First-principles data

1. Al(iPr-amd)Cl2 adsorbed on Al/Cu-terminated η2-CuAl(001) (axes b < c < a), iPr-amd: N,N'-diisopropylacetamidinate: r2SCAN+rVV10//rev-vdW-DF2 (remark: the same calculation in rev-vdW-DF2 missed its lab check on binding energies) ΔG of adsorption at 200 °C and a pressure of 10 Pa, harmonic adsorbate model -0.29 eV, ΔG of adsorption at 300 °C and a pressure of 10 Pa, harmonic adsorbate model 0.02 eV, ΔG of adsorption at 400 °C and a pressure of 10 Pa, harmonic adsorbate model 0.33 eV
2. AlH₂I on the θ-CuAl₂(101) surface terminated by Al and Cu: rev-vdW-DF2 (remark: this method missed its lab check on binding energies) ΔG of adsorption at 200 °C and a pressure of 10 Pa, harmonic adsorbate model -0.28 eV, ΔG of adsorption at 300 °C and a pressure of 10 Pa, harmonic adsorbate model -0.01 eV, ΔG of adsorption at 400 °C and a pressure of 10 Pa, harmonic adsorbate model 0.25 eV
3. O₂ adsorbate on a Si/Ti-terminated (131) slab of C54-type TiSi₂ (bulk axes a < b < c): RPBE//rev-vdW-DF2 (remark: the same calculation in rev-vdW-DF2 missed its lab check on binding energies; some starts fell apart, so it may be short-lived) ΔG of adsorption at 200 °C and a pressure of 10 Pa, harmonic adsorbate model -1.28 eV, ΔG of adsorption at 300 °C and a pressure of 10 Pa, harmonic adsorbate model -1.04 eV, ΔG of adsorption at 400 °C and a pressure of 10 Pa, harmonic adsorbate model -0.79 eV
4. RuCp2 adsorbed on Ru(10-11): optB88-vdW//rev-vdW-DF2 (remark: the same calculation in rev-vdW-DF2 missed its lab check on binding energies) ΔG of adsorption at 200 °C and a pressure of 10 Pa, harmonic adsorbate model -0.05 eV, ΔG of adsorption at 300 °C and a pressure of 10 Pa, harmonic adsorbate model 0.20 eV
5. c-CH₂CH₂CH₂CHCH/Ir(100): optB88-vdW//rev-vdW-DF2 (remark: the same calculation in rev-vdW-DF2 missed its lab check on binding energies) ΔG of adsorption at 200 °C and a pressure of 10 Pa, harmonic adsorbate model -0.49 eV, ΔG of adsorption at 300 °C and a pressure of 10 Pa, harmonic adsorbate model -0.21 eV, ΔG of adsorption at 400 °C and a pressure of 10 Pa, harmonic adsorbate model 0.06 eV
6. AlH2(CH3) adsorbed on Al-terminated D023-ZrAl3(110): RPBE//rev-vdW-DF2 (remark: the same calculation in rev-vdW-DF2 missed its lab check on binding energies) ΔG of adsorption at 200 °C and a pressure of 10 Pa, harmonic adsorbate model -0.41 eV, ΔG of adsorption at 300 °C and a pressure of 10 Pa, harmonic adsorbate model -0.14 eV, ΔG of adsorption at 400 °C and a pressure of 10 Pa, harmonic adsorbate model 0.12 eV
7. AlCl adsorbed on the (100) facet of NiAl with Al as the terminating layer: optB88-vdW//rev-vdW-DF2 (remark: the same calculation in rev-vdW-DF2 missed its lab check on binding energies) ΔG of adsorption at 200 °C and a pressure of 10 Pa, harmonic adsorbate model -1.45 eV, ΔG of adsorption at 300 °C and a pressure of 10 Pa, harmonic adsorbate model -1.21 eV, ΔG of adsorption at 400 °C and a pressure of 10 Pa, harmonic adsorbate model -0.98 eV
8. SiH₂Br₂ adsorbed on the (110) facet of Mo₅Si₃ with Si as the terminating layer: r2SCAN+rVV10//rev-vdW-DF2 (remark: the same calculation in rev-vdW-DF2 missed its lab check on binding energies) ΔG of adsorption at 200 °C and a pressure of 10 Pa, harmonic adsorbate model -0.34 eV, ΔG of adsorption at 300 °C and a pressure of 10 Pa, harmonic adsorbate model -0.08 eV, ΔG of adsorption at 400 °C and a pressure of 10 Pa, harmonic adsorbate model 0.17 eV
9. CH₃C(CH₃)NH on the Hf/N-terminated (100) surface of HfN: optB88-vdW//rev-vdW-DF2 (remark: the same calculation in rev-vdW-DF2 missed its lab check on binding energies) ΔG of adsorption at 200 °C and a pressure of 10 Pa, harmonic adsorbate model -0.67 eV, ΔG of adsorption at 300 °C and a pressure of 10 Pa, harmonic adsorbate model -0.39 eV, ΔG of adsorption at 400 °C and a pressure of 10 Pa, harmonic adsorbate model -0.12 eV
10. Al(CH3CH(CH2)CH3)Cl2 adsorbed on Al-terminated Ni2Al3(10-11): optB88-vdW//rev-vdW-DF2 (remark: the same calculation in rev-vdW-DF2 missed its lab check on binding energies) ΔG of adsorption at 200 °C and a pressure of 10 Pa, harmonic adsorbate model -1.22 eV, ΔG of adsorption at 300 °C and a pressure of 10 Pa, harmonic adsorbate model -0.94 eV, ΔG of adsorption at 400 °C and a pressure of 10 Pa, harmonic adsorbate model -0.66 eV
11. SiF2 adsorbed on Si-terminated HfSi(210) (axes b < c < a): rev-vdW-DF2 (remark: this method missed its lab check on binding energies) ΔG of adsorption at 200 °C and a pressure of 10 Pa, harmonic adsorbate model -0.60 eV, ΔG of adsorption at 300 °C and a pressure of 10 Pa, harmonic adsorbate model -0.35 eV, ΔG of adsorption at 400 °C and a pressure of 10 Pa, harmonic adsorbate model -0.09 eV
12. c-C(CH₂)CHCHCHCH/Rh(100): optB88-vdW//rev-vdW-DF2 (remark: the same calculation in rev-vdW-DF2 missed its lab check on binding energies) ΔG of adsorption at 200 °C and a pressure of 10 Pa, harmonic adsorbate model -2.51 eV, ΔG of adsorption at 300 °C and a pressure of 10 Pa, harmonic adsorbate model -2.22 eV, ΔG of adsorption at 400 °C and a pressure of 10 Pa, harmonic adsorbate model -1.94 eV
13. CH₃I on a ScSi(010) surface terminated by both Sc and Si atoms (indexed with c < a < b): RPBE//rev-vdW-DF2 (remark: the same calculation in rev-vdW-DF2 missed its lab check on binding energies) ΔG of adsorption at 200 °C and a pressure of 10 Pa, harmonic adsorbate model 0.72 eV, ΔG of adsorption at 300 °C and a pressure of 10 Pa, harmonic adsorbate model 0.94 eV, ΔG of adsorption at 400 °C and a pressure of 10 Pa, harmonic adsorbate model 1.15 eV
14. Al(N(CH₃)₂)2(Me-amd) adsorbate on the (Al,Sc)-terminated Al₃Sc(111) slab, Me-amd: N,N'-dimethylacetamidinate: optB88-vdW//rev-vdW-DF2 (remark: the same calculation in rev-vdW-DF2 missed its lab check on binding energies) ΔG of adsorption at 200 °C and a pressure of 10 Pa, harmonic adsorbate model -0.25 eV, ΔG of adsorption at 300 °C and a pressure of 10 Pa, harmonic adsorbate model 0.09 eV
15. Al(C2H5)F2 adsorbed on Al/Ru-terminated RuAl(110): optB88-vdW//rev-vdW-DF2 (remark: the same calculation in rev-vdW-DF2 missed its lab check on binding energies) ΔG of adsorption at 200 °C and a pressure of 10 Pa, harmonic adsorbate model -0.39 eV, ΔG of adsorption at 300 °C and a pressure of 10 Pa, harmonic adsorbate model -0.10 eV, ΔG of adsorption at 400 °C and a pressure of 10 Pa, harmonic adsorbate model 0.19 eV
16. SiCl₂I₂ on the Co/Si-terminated (110) surface of CoSi₂: rev-vdW-DF2 (remark: this method missed its lab check on binding energies) ΔG of adsorption at 200 °C and a pressure of 10 Pa, harmonic adsorbate model 0.35 eV, ΔG of adsorption at 300 °C and a pressure of 10 Pa, harmonic adsorbate model 0.61 eV, ΔG of adsorption at 400 °C and a pressure of 10 Pa, harmonic adsorbate model 0.87 eV
17. NiCl₂* on NiSi(010) (Ni/Si termination, cell with b < a < c): rev-vdW-DF2 (remark: this method missed its lab check on binding energies; some starts fell apart, so it may be short-lived) ΔG of adsorption at 200 °C and a pressure of 10 Pa, harmonic adsorbate model -2.53 eV, ΔG of adsorption at 300 °C and a pressure of 10 Pa, harmonic adsorbate model -2.27 eV, ΔG of adsorption at 400 °C and a pressure of 10 Pa, harmonic adsorbate model -2.01 eV
18. HCHO adsorbed on Si/Ti-terminated Ti5Si3(0001): RPBE//rev-vdW-DF2 (remark: the same calculation in rev-vdW-DF2 missed its lab check on binding energies; the program warned about an electronic state) ΔG of adsorption at 200 °C and a pressure of 10 Pa, harmonic adsorbate model -0.94 eV, ΔG of adsorption at 300 °C and a pressure of 10 Pa, harmonic adsorbate model -0.68 eV, ΔG of adsorption at 400 °C and a pressure of 10 Pa, harmonic adsorbate model -0.42 eV